First-principles data

## SiBr2Cl2 adsorbed on the (110) facet of tetragonal-phase MoSi2 terminated by molybdenum and silicon
rev-vdW-DF2 results
remark: this method missed its lab check on binding energies
Gibbs adsorption energy within the harmonic approximation at 200 °C and 10 Pa: -0.98 eV
Gibbs adsorption energy within the harmonic approximation at 300 °C and 10 Pa: -0.72 eV
Gibbs adsorption energy within the harmonic approximation at 400 °C and 10 Pa: -0.47 eV

## amorphous SiO2 surface bearing 4.1 OH per square nanometer, etch step (*O)3SiF + CF4(g) → (*O)2SiF2 + *OCF3 (CF4 breaking the Si-O back bond), central Si with r(Si–F) = 1.56 Å and r(Si–O) = 1.61, 1.62, 1.63 Å before reaction, scissile bond 1.63 Å, A_cell = 1.45 nm²
HSE06-D3(BJ)//r2SCAN+rVV10 with a CCSD(T) cluster correction results
remark: r2SCAN+rVV10 missed its lab check on barriers; one patch of a glass that a learned potential made; one site of one small amorphous model; the surface is metastable, as it has a lower form
forward barrier from the adsorbed state: 3.32 eV
ΔE‡ measured from the separated reactants: 2.81 eV
reverse barrier: 4.45 eV
overall barrier height (largest energy of any state relative to any preceding state): 3.32 eV

## gas-phase dissociation GeMe3(O2CH)⁻ (in loosely held pieces) → GeMe3⁻ + O2CH
ωB97M-V//ωB97X-D3(BJ) results
remark: not checked against measurements; the ion is at best metastable
ΔE of dissociation at 0 K: 2.80 eV

## a-In–Ga–Zn–O with cation ratio In:Ga:Zn = 5:1:6, O atom (bonded to 3 Zn; 3.59 Å from the defect) at interstitial H (charge -1; as H on metal; nearest metals Zn at 1.7 Å, Zn at 1.8 Å, Zn at 2.7 Å, Zn at 3.1 Å and Zn at 3.2 Å)
r²SCAN results
remark: not checked against measurements; a learned potential made the glass; usually not the lowest form at this charge; without the cell's charged background, about 0.2 eV higher per unit of positive charge; with the core hole its sign may differ
initial-state oxygen 1s core-electron binding energy minus its mean value in the film without defects: -0.85 eV
initial-state ΔBE(O 1s) vs. the same atom without the defect: -0.09 eV

## Ti at the Σ7 STGB (boundary plane (21-30), tilt axis [0001]) in hcp Ru, on Ru sites, solute coverage 3.28 atoms/nm²
PBEsol + Landauer transport results
remark: the same calculation in r2SCAN missed its lab check on pure metals' clean boundaries; may not be converged
change in specific resistance relative to the clean grain boundary: 0.114 fΩ m²
Sharvin-corrected specific resistance: 0.694 fΩ m²
mean probability of electron backscattering at the interface: 50.3 %
Landauer G/A: 0.7244 ×10¹⁵ S/m²

## the reaction Ru(C6H6)(chd)(g) + 6 AlH3(N(CH3)3)(g) → RuAl6(s) + 2 C6H6(g) + 6 N(CH3)3(g) + 10 H2(g), chd: 1,3-cyclohexadiene
RPBE//rev-vdW-DF2 results
remark: this method missed its lab check, putting depositions too far uphill
electronic reaction energy ΔEr: -4.79 eV
ΔrG at 200 °C, pi = 1 bar for every gas: -11.72 eV
ΔrG at 300 °C, pi = 1 bar for every gas: -13.03 eV
ΔrG at 400 °C, pi = 1 bar for every gas: -14.36 eV

## an extra Sb atom in organosilicate glass (SiCOH) with one methyl group to each Si, Fermi level at mid-gap
PBEsol on r2SCAN geometries results
remark: not checked against measurements; the glass is a bond-switching model
q of the most stable charge state: 0.00 e

## CCH2CH2CHCCH2CHC/Ir(211) adsorption system
r2SCAN+rVV10//rev-vdW-DF2 results
remark: the same calculation in rev-vdW-DF2 missed its lab check
E_f (vs. CH4(g), H2(g)): 6.49 eV

## m-hafnium oxide, nitrogen at the oxygen position (NO), on O bonded to 4 Hf at 2.20 Å on average, magnetization 1 μB per cell at charge 0 and 0 μB per cell at charge -1, not the lowest-energy form at charge 0
HISS results
remark: one charge is never the lowest (negative U); such values missed their lab check
reorganization energy in charge state 0, from the optimized geometry of charge state -1: 1.27 eV
Huang–Rhys factor in charge state 0, starting from the geometry of charge state -1: 40
effective phonon energy ħΩ in charge state 0, along the 0/-1 configuration coordinate: 27 meV
reorganization energy in charge state -1, from the optimized geometry of charge state 0: 1.42 eV
Huang–Rhys factor in charge state -1, starting from the geometry of charge state 0: 39
effective phonon energy ħΩ in charge state -1, along the 0/-1 configuration coordinate: 32 meV

## beta-silicon nitride (P6_3/m), arsenic at the nitrogen position (AsN), charge +1, spin 1/2, on the N site with 3 Si at a mean 1.73 Å, about C3h symmetry, nucleus: Si with 3 N at 1.70 to 1.71 Å and 1 As at 2.18 Å, 2.18 Å from the atom with the most spin, mean of 3 alike
PBEsol on HSE06 geometries results
remark: this charge is never the stable one
net spin within the atom's Voronoi cell: 0.016 electrons

## amorphous In-Ga oxide (In:Ga = 2:1), O atom (bonded to 3 In and 1 Ga; 3.20 Å from the defect) at an O vacancy holding one H (charge +1; as H on metal; the missing O was bonded to 1 In and 2 Ga; nearest metals Ga at 2.1 Å, Ga at 2.5 Å, In at 3.1 Å, Ga at 3.2 Å and Ga at 3.6 Å)
HSE06 on r2SCAN geometries results
remark: such values missed their lab check; a learned potential made the glass
electric quadrupole coupling constant C_Q of the O-17 nucleus: -3.05 MHz

## oxygen vacancy (V_O) in amorphous indium gallium zinc oxide with In:Ga:Zn = 1:4:1, independent structural model 4 with 174 atoms
r2SCAN + transition-state theory results
remark: a learned potential made the glass; not checked against measurements
base-10 logarithm of the defect diffusivity in cm²/s at 100 °C in the +2 charge state: -13.2
base-10 logarithm of the defect diffusivity in cm²/s at 200 °C in the +2 charge state: -10.6
base-10 logarithm of the defect diffusivity in cm²/s at 300 °C in the +2 charge state: -9.0
base-10 logarithm of the defect diffusivity in cm²/s at 400 °C in the +2 charge state: -7.9

## Cl-terminated Si0.5Ge0.5(100)-(2×1) (one Cl per dimer atom) after adsorption of 19.6 O atoms/nm², removal of one surface atom as GeCl(g), A = 1.23 nm² per surface cell
r2SCAN+rVV10 results
remark: not checked against measurements; a rebuilt layer, which a real surface needn't reach; an upper bound; one random arrangement of the alloy
E_rem, lowest value among the sites found, any ligands sourced from the surface: 5.38 eV

## SiHF3* dissociation to SiHF2* + F* over the Ru/Si-terminated CsCl-type RuSi(110) slab
rev-vdW-DF2 results
remark: the barrier may be too low, as DFT didn't follow the whole path; it probably has a faster way to split; DFT didn't follow the whole path
TS Si···F distance (bond cleavage): 2.12 Å
modulus of the imaginary harmonic frequency of the transition structure on a rigid slab: 95 cm^-1
net Bader charge of the adsorbate at the transition state: -0.54 e
ΔZPE‡ (forward): -0.05 eV

## one Re atom on free-standing monolayer 1T-SnS2 with two S vacancies, one in each face and as close as they can be
RPBE on r2SCAN+rVV10 geometries results
remark: the same calculation in r2SCAN+rVV10 missed its lab check; a second code binds it more weakly
binding strength at the deepest site, measured from the isolated atom (positive if bound): 5.42 eV

## Cl on O's site in amorphous InGaZnO4 (cooled at 3 K/ps), charge -1, as a chloride ion, with two electrons trapped near it, with Cl bonded to Zn at 2.30 Å, Zn at 2.51 Å, In at 2.69 Å
r²SCAN results
remark: a learned potential made the glass; the ion has left its site, so it's more like an interstitial near a neutral vacancy
highest harmonic vibrational frequency of the defect atoms (host fixed): 266 cm^-1
Bader charge of that Cl: -0.66 e

## MoF6 adsorbed on the clean β-Mo2N(001) surface, adsorbed without dissociation, 0.69/nm²
vdW-DF2 results
remark: partly dissociated, with a bond stretched by over 18%; the surface is metastable, as it has a lower form
nearest adsorbate Mo–surface Mo bond distance: 2.70 Å

## monoclinic ZrO2(-111), hydroxylated (4.5 bridging OH per nm²), dichlorobis(cyclopentadienyl)hafnium adsorbed, slab cell with a surface area of 1.33 nm²
r2SCAN+rVV10 results
remark: includes a rearrangement of the surface
shortest adsorbate–surface Hf–O distance (Hf of the adsorbate, O of the surface): 2.11 Å
shortest adsorbate–surface Cl–Zr distance (Cl of the adsorbate, Zr of the surface): 2.67 Å
shortest adsorbate–surface Cl–H distance (Cl of the adsorbate, H of the surface): 2.19 Å
largest relative Hf–Cl bond length change (elongation) in the adsorbed molecule: 13 %
net molecular charge in the adsorbed state (Bader partitioning): -0.02 e

## GaMe2Cl adsorbed on hydroxylated α-Al2O3(0001), with 15.3 bridging OH per nm², adsorbed without dissociation, 0.73/nm²
ωB97M-V//r2SCAN+rVV10 results
remark: not checked against measurements; counts from the monomer, though the vapour can be largely dimers
adsorption energy, negative when adsorption is favourable: -1.48 eV

## Σ33 [1-10](441) symmetric tilt CSL boundary in BCC Mo
GGA-PBEsol results
remark: not checked against measurements
work of separation into two free surfaces: 4.73 J/m^2

## AsBr2⁻ formation by electron attachment to gas-phase AsHBr2 with loss of a neutral hydrogen atom
PBE0-D3(BJ)//ωB97X-D3(BJ) results
remark: not checked against measurements; a ground state's spin is unsure
thermodynamic threshold energy at 0 K: 0.85 eV

## amorphous In-Ga-Zn oxide (In:Ga:Zn = 4:2:3), O atom (bonded to 2 In, 1 Ga and 1 Zn; 3.20 Å from the defect) at interstitial H (charge -1; as a hydroxyl; nearest metals Zn at 2.3 Å, Zn at 2.5 Å, Zn at 2.7 Å, In at 2.7 Å and In at 2.8 Å)
LAK on r2SCAN geometries results
remark: such values missed their lab check; a learned potential made the glass; it may ionize in a larger cell; metals trap two of the electrons, and in HSE06 such forms are almost never as stable as charge +1
electric quadrupole coupling constant C_Q of the O-17 nucleus: 2.64 MHz

## polar Pca2₁ ZrO2 containing Ba on 3.12% of cation sites together with compensating O-site vacancies on 1.56% of O sites, (111) film, +1% biaxial strain, one Zr31BaO63 SQS, lowest-barrier unconstrained switching path found, 32 f.u.
r2SCAN+rVV10 results
cell volume per cation at the saddle point: 34.61 Å³
theoretical band gap (at the transition state): 4.30 eV

## amorphous In-Ga-Zn oxide (In:Ga:Zn = 10:1:1), O atom (bonded to 3 In; to 3 In and 1 Zn without the defect; 3.06 Å from the defect) at interstitial H (charge +1; as a hydroxyl; nearest metals In at 2.6 Å, In at 2.6 Å, In at 3.0 Å, In at 3.1 Å and In at 3.2 Å)
r²SCAN results
remark: such values missed their lab check; a learned potential made the glass; includes a lasting rearrangement of the glass
electric quadrupole coupling constant C_Q of the O-17 nucleus: 2.85 MHz
quadrupolar asymmetry parameter ηQ: 0.30